Calculated properties

Task: estimate the LAK on r²SCAN geometries result for an O atom (bonded to 2 Ga and 1 Zn; 3.38 Å from the defect) at an O vacancy (charge 0; the missing O was bonded to 3 In; nearest metals In at 1.8 Å, In at 1.9 Å, In at 2.3 Å, Ga at 3.2 Å and Zn at 3.6 Å) in a-InGaZnO4 (low density, 4.75 g/cc) (remark: such values missed their lab check; a learned potential made the glass).
Answer: oxygen-17 quadrupolar coupling C_Q 5.28 MHz